DFT results

HfO2 [#29], C substituting for O complexed with C substituting for O, charge -1, spin 1/2, on the O site with 4 Hf at a mean 2.18 Å and the O site with 4 Hf at a mean 2.18 Å, about C1 symmetry, nucleus: C with 1 C at 1.48 Å and 4 Hf at 2.18 to 2.52 Å, part of the defect and with the most spin by r2SCAN on HSE06 geometries (remark: the electron may be partly the host's own) → Voronoi spin population of the atom 0.406 electrons